rev-vdW-DF2 run on Al-terminated θ-CuAl2(001) surface with one Al atom at 2.3 Å depth replaced by Si finished: height of Si above the clean surface's top atoms = -2.26 Å, displacement of Si from the lattice site = 0.05 Å, distance from Si to the nearest Cu = 2.53 Å, distance from Si to the nearest Al = 2.61 Å, Bader charge of Si = -0.66 e, largest displacement of a host atom = 0.13 Å
ωB97M-V//ωB97X-D3(BJ) run on Pt⁻ + CO channel in DEA to Pt(CO) in the gas phase (remark: not checked against measurements; includes a large, rough spin-orbit shift) finished: thermochemical threshold energy at 0 K = 0.79 eV
ωB97M-V//r²SCAN+rVV10 run on SiPh(OMe)3 adsorbed on amorphous Si3N4 with 4.3 NH2 and 4.3 NH per nm², coverage 0.43 per nm², intact (remark: not checked against measurements; one small patch, and a learned potential made the glass; the surface is metastable, as it has a lower form) finished: adsorption energy (negative if bound) = -1.16 eV
DFT (PBEsol) run on hydroxylated (-111) surface of monoclinic HfO2 with 2.3 terminal OH/nm² and 2.3 bridging OH/nm², band of the rock of CH3 bonded to C (mixed with the twist of CH2 bonded to C and S; C-C stretch of CH3 bonded to C; the higher in wavenumber of 2 such; 2 modes per cell) at the reacting site after the step OH* + EtSH → SEt* + H2O, 1.3 nm² cell (remark: not checked against measurements; the product may have lower forms) finished: infrared intensity (per cell, field normal to the surface) = 0.7 km/mol
PBEsol on HSE06 geometries run on ZB InP, In vacancy (VIn), charge -2, spin 1/2, about C3v symmetry, nucleus: In with 4 P at 2.56 Å, 4.79 Å from the atom with the most spin, mean of 3 alike finished: net spin on the atom (in its Voronoi cell) = -0.001 electrons
PBEsol ΔSCF on HSE06 geometries run on Ge(001) with an overlayer of Al2O3, O atom (bonded to 4 Al at 1.82 to 1.96 Å; 2.7 Å into the amorphous Al2O3 from the interface) in a stack (remark: atoms' shifts narrowly missed their lab check; one small model of the interface) finished: core-level O 1s binding-energy shift (relative to the mean line inside the amorphous Al2O3) = 0.71 eV, initial-state part of the O 1s shift (relative to the mean line inside the amorphous Al2O3) = 0.81 eV, final-state (screening) part of the O 1s shift (relative to the mean line inside the amorphous Al2O3) = -0.10 eV
ωB97M-V//ωB97X-D3(BJ) run on gas-phase dissociation NMe2 → MeN=CH2 + H, parent molecule: dimethylaminyl radical (remark: not checked against measurements) finished: bond dissociation energy at 0 K = 1.46 eV
ωB97M-V/C-PCM//B3LYP-D4 run on the aqueous cleavage of the Si-Ge bond of SiH2F-GeH3 (a cluster model of SiGe) by HF, 3 further explicit waters, etchant at 1 mol/L, associative path (remark: this method missed its lab check) finished: Gibbs energy of the product complex relative to the separated reactants (25 °C) = -74.5 kJ/mol
ωB97X-D3(BJ) run on gas-phase ligand-exchange reaction PtCl2(CO)2 + SiH3N(CH3)2 → Pt(N(CH3)2)Cl(CO)2 + SiH3Cl finished: Pt-N distance (new bond in the first product) = 2.02 Å, Pt-N Mayer bond order (new bond in the first product) = 0.70, Hirshfeld charge on the Pt in the first product = 0.35 e, Si-Cl distance (new bond in the second product) = 2.05 Å, Si-Cl Mayer bond order (new bond in the second product) = 1.13, Hirshfeld charge on the Si in the second product = 0.34 e
r²SCAN+rVV10 run on tBuCOOH adsorbed on amorphous SiO2 with 4.1 F per nm², coverage 0.69 per nm², intact (remark: one small patch, and a learned potential made the glass; the surface is metastable, as it has a lower form) finished: net Bader charge on the adsorbate = 0.02 e, vacuum level shift on adsorption = -0.27 eV
ωB97X-D3(BJ) run on gaseous CClBr2⁺, singlet, cation of: dibromochloromethyl radical finished: C-Cl distance = 1.640 Å, C-Br distance (center to ligand) = 1.800 Å, Br-C-Br angle = 120 degrees, Br-C-Cl angle = 120 degrees
PBEsol on r²SCAN+rVV10 geometries run on Y_Hf at the 180° domain wall on (100) in polar orthorhombic HfO2 (space group Pca2_1), with the tetragonal pattern reversed and the polar layers in register, charge -1, defect at (0, 0, 0) of the non-polar parent's cell, one defect per 51 Å² of wall (remark: not checked against measurements; uncorrected for its images' field, which can attract the wall) finished: binding energy to the wall (positive if they attract) = 0.126 eV, size of its energy difference between the two domains = 0.002 eV
ωB97M-V/SMD//B3LYP-D4 run on SiF(SiH3)3 + H2O → SiF(OH)(SiH3)2 + SiH4 (in water), undissociated molecules at 1 mol/L in pure water, no explicit solvent (remark: checked against only a few measurements) finished: Gibbs energy of reaction at 25 °C = -101.8 kJ/mol, electronic energy of reaction = -86.4 kJ/mol
PBEsol on r²SCAN geometries run on CdTe (space group F-43m, #216), Br on Te's site at the intrinsic stacking fault on (111), charge +1 (remark: not checked against measurements) finished: segregation energy (on the site nearest the fault plane, negative if bound, from the side of the polar fault on which the guest's energy is lower) = -0.007 eV, segregation energy (on the lowest site near the fault, negative if bound, from the side of the polar fault on which the guest's energy is lower) = -0.010 eV
ωB97M-V//ωB97X-D3(BJ) run on the gas-phase dissociative ionization e⁻ + TiH2Cl2 → TiHCl2⁺ + H + 2 e⁻ (remark: not checked against measurements; a ground state's spin is unsure) finished: thermochemical threshold energy at 0 K = 10.95 eV
HSE06 on r²SCAN+rVV10 geometries run on Sc-Ta co-doped Pbcn HfO2 (6.25 cat.% Sc, 6.25 cat.% Ta), stress-free, one quasi-random Hf28Sc2Ta2O64 cell (remark: not checked against measurements) finished: highest filled level relative to the polar Pca21 phase's (aligned at the anions) = -0.37 eV, lowest empty level relative to the polar Pca21 phase's (aligned at the anions) = 0.14 eV